DFT results

Ru$_2$YSi$_2$ [I4/mmm] by TASK (remark: not checked against measurements) -> spin-summed Fermi surface area 22.7 Å⁻², mean Fermi velocity v$_F$ 6.35 ×10⁵ m/s, g(E$_F$), electronic density of states per atom at the Fermi level 0.384 states/(eV atom)
Heusler ScCu2In [Fm-3m] by LAK (remark: not checked against measurements) -> spin-summed Fermi surface area 21.9 Å⁻², mean Fermi velocity v$_F$ 6.77 ×10⁵ m/s, g(E$_F$), electronic density of states per atom at the Fermi level 0.363 states/(eV atom)
Pd5ZnP [P4/mmm] by DFT (PBEsol) (remark: not checked against measurements) -> spin-summed Fermi surface area 21.2 Å⁻², mean Fermi velocity v$_F$ 6.13 ×10⁵ m/s, g(E$_F$), electronic density of states per atom at the Fermi level 0.357 states/(eV atom)
Pt2Si [I4/mmm] by HSE06 hybrid DFT (remark: not checked against measurements) -> spin-summed Fermi surface area 27.9 Å⁻², mean Fermi velocity v$_F$ 13.6 ×10⁵ m/s, g(E$_F$), electronic density of states per atom at the Fermi level 0.205 states/(eV atom)
CsCl-type AlIr by RPBE (remark: not checked against measurements) -> spin-summed Fermi surface area 13.4 Å⁻², mean Fermi velocity v$_F$ 8.80 ×10⁵ m/s, g(E$_F$), electronic density of states per atom at the Fermi level 0.209 states/(eV atom)
In$_2$RuLi [Fm-3m] by TASK (remark: not checked against measurements) -> spin-summed Fermi surface area 31.0 Å⁻², mean Fermi velocity v$_F$ 8.02 ×10⁵ m/s, g(E$_F$), electronic density of states per atom at the Fermi level 0.452 states/(eV atom)
PdSc [Pm-3m] by DFT (PBEsol) (remark: not checked against measurements) -> spin-summed Fermi surface area 40.2 Å⁻², mean Fermi velocity v$_F$ 6.85 ×10⁵ m/s, g(E$_F$), electronic density of states per atom at the Fermi level 0.673 states/(eV atom)
GaPtLi$_2$ [F-43m] by TASK (remark: not checked against measurements) -> spin-summed Fermi surface area 35.1 Å⁻², mean Fermi velocity v$_F$ 10.7 ×10⁵ m/s, g(E$_F$), electronic density of states per atom at the Fermi level 0.305 states/(eV atom)
rock-salt TiC [Fm-3m] by LAK (remark: not checked against measurements) -> spin-summed Fermi surface area 13.3 Å⁻², mean Fermi velocity v$_F$ 7.36 ×10⁵ m/s, g(E$_F$), electronic density of states per atom at the Fermi level 0.117 states/(eV atom)
GaCuZr [P6$_3$/mmc] by TASK (remark: not checked against measurements; the lattice has imaginary phonons at 295 K in one or more functionals) -> spin-summed Fermi surface area 28.3 Å⁻², mean Fermi velocity v$_F$ 4.79 ×10⁵ m/s, g(E$_F$), electronic density of states per atom at the Fermi level 0.712 states/(eV atom)
In$_2$IrLi [Fm-3m] by RPBE (remark: not checked against measurements) -> spin-summed Fermi surface area 30.2 Å⁻², mean Fermi velocity v$_F$ 9.06 ×10⁵ m/s, g(E$_F$), electronic density of states per atom at the Fermi level 0.390 states/(eV atom)
beta′-ZnAu by LAK (remark: not checked against measurements; the lattice has imaginary phonons at 295 K in one or more functionals) -> spin-summed Fermi surface area 36.8 Å⁻², mean Fermi velocity v$_F$ 16.0 ×10⁵ m/s, g(E$_F$), electronic density of states per atom at the Fermi level 0.223 states/(eV atom)
Hf2Si [I4/mcm] by r2SCAN + SOC (remark: not checked against measurements) -> spin-summed Fermi surface area 14.7 Å⁻², mean Fermi velocity v$_F$ 5.25 ×10⁵ m/s, g(E$_F$), electronic density of states per atom at the Fermi level 0.392 states/(eV atom)
YCo2B2 [I4/mmm] by LAK (remark: not checked against measurements) -> spin-summed Fermi surface area 21.6 Å⁻², mean Fermi velocity v$_F$ 5.44 ×10⁵ m/s, g(E$_F$), electronic density of states per atom at the Fermi level 0.310 states/(eV atom)
Pt2Al3 [P-3m1] by r2SCAN meta-GGA (remark: not checked against measurements) -> spin-summed Fermi surface area 17.8 Å⁻², mean Fermi velocity v$_F$ 10.8 ×10⁵ m/s, g(E$_F$), electronic density of states per atom at the Fermi level 0.166 states/(eV atom)
Cu2As [P4/nmm] by r2SCAN meta-GGA (remark: not checked against measurements) -> spin-summed Fermi surface area 29.5 Å⁻², mean Fermi velocity v$_F$ 8.44 ×10⁵ m/s, g(E$_F$), electronic density of states per atom at the Fermi level 0.318 states/(eV atom)
AuCu3-type Ga$_3$Lu by r2SCAN + SOC (remark: not checked against measurements) -> spin-summed Fermi surface area 33.4 Å⁻², mean Fermi velocity v$_F$ 10.3 ×10⁵ m/s, g(E$_F$), electronic density of states per atom at the Fermi level 0.421 states/(eV atom)
D022 VAl$_3$, D0₂₂ phase by RPBE (remark: not checked against measurements) -> spin-summed Fermi surface area 4.02 Å⁻², mean Fermi velocity v$_F$ 2.43 ×10⁵ m/s, g(E$_F$), electronic density of states per atom at the Fermi level 0.249 states/(eV atom)
ZnCdPt$_2$ [P4/mmm] by r2SCAN + SOC (remark: not checked against measurements) -> spin-summed Fermi surface area 25.3 Å⁻², mean Fermi velocity v$_F$ 11.5 ×10⁵ m/s, g(E$_F$), electronic density of states per atom at the Fermi level 0.232 states/(eV atom)
fcc Ir [Fm-3m] by HSE06 hybrid DFT (remark: not checked against measurements) -> spin-summed Fermi surface area 78.2 Å⁻², mean Fermi velocity v$_F$ 10.3 ×10⁵ m/s, g(E$_F$), electronic density of states per atom at the Fermi level 0.705 states/(eV atom)
D019 Rh$_3$Mo by TASK (remark: not checked against measurements) -> spin-summed Fermi surface area 34.6 Å⁻², mean Fermi velocity v$_F$ 4.60 ×10⁵ m/s, g(E$_F$), electronic density of states per atom at the Fermi level 0.816 states/(eV atom)
NiSi$_2$ [Fm-3m] by LAK (remark: not checked against measurements) -> spin-summed Fermi surface area 21.4 Å⁻², mean Fermi velocity v$_F$ 7.94 ×10⁵ m/s, g(E$_F$), electronic density of states per atom at the Fermi level 0.267 states/(eV atom)
Rh$_2$CaGe$_2$ [I4/mmm] by DFT (PBEsol) (remark: not checked against measurements) -> spin-summed Fermi surface area 17.1 Å⁻², mean Fermi velocity v$_F$ 6.77 ×10⁵ m/s, g(E$_F$), electronic density of states per atom at the Fermi level 0.292 states/(eV atom)
orthorhombic RhSi by r2SCAN + SOC (remark: not checked against measurements) -> spin-summed Fermi surface area 10.4 Å⁻², mean Fermi velocity v$_F$ 3.64 ×10⁵ m/s, g(E$_F$), electronic density of states per atom at the Fermi level 0.268 states/(eV atom)